a free-standing (-111) film of 5 cation layers cut from monoclinic (P21/c) ZrO2, at -3% biaxial strain, bare | r²SCAN+rVV10 (remark: not checked against measurements) | ⟨dM–O⟩ for surface μ_2-O: 1.97 Å | average q_Bader of surface O bound to 2 cations: -1.21 e | ⟨dM–O⟩ for surface μ_3-O: 2.12 Å | average q_Bader of surface O bound to 3 cations: -1.33 e | ⟨dM–O⟩ for surface μ_4-O: 2.17 Å | average q_Bader of surface O bound to 4 cations: -1.36 e
a free-standing (111) film of 5 cation layers cut from monoclinic (P21/c) Hf0.5Zr0.5O2, Hf and Zr in alternate planes, 2×1 cell, bare | r²SCAN+rVV10 (remark: not checked against measurements) | ⟨dM–O⟩ for surface μ_2-O: 2.00 Å | average q_Bader of surface O bound to 2 cations: -1.26 e | ⟨dM–O⟩ for surface μ_3-O: 2.15 Å | average q_Bader of surface O bound to 3 cations: -1.33 e | ⟨dM–O⟩ for surface μ_4-O: 2.21 Å | average q_Bader of surface O bound to 4 cations: -1.35 e
a free-standing (-111) film of 6 cation layers cut from monoclinic (P21/c) HfO2, 2×1 cell, bare | r²SCAN+rVV10 (remark: not checked against measurements) | ⟨dM–O⟩ for surface μ_2-O: 1.97 Å | average q_Bader of surface O bound to 2 cations: -1.21 e | ⟨dM–O⟩ for surface μ_3-O: 2.13 Å | average q_Bader of surface O bound to 3 cations: -1.33 e | ⟨dM–O⟩ for surface μ_4-O: 2.18 Å | average q_Bader of surface O bound to 4 cations: -1.35 e
a free-standing (100) film of 5 cation layers cut from α-PbO2-type (Pbcn) GeO2, indexed on a 4.3 × 5.3 × 4.8 Å cell, bare | r²SCAN+rVV10 (remark: not checked against measurements) | ⟨dM–O⟩ for surface μ_2-O: 1.79 Å | average q_Bader of surface O bound to 2 cations: -1.16 e | ⟨dM–O⟩ for surface μ_3-O: 1.89 Å | average q_Bader of surface O bound to 3 cations: -1.29 e